Simulation summary

crystal; space group; method; volume [Å3/atom]
Ba2CuO2Se; P4/mmm, no. 123; hybrid DFT (HSE06); 20.1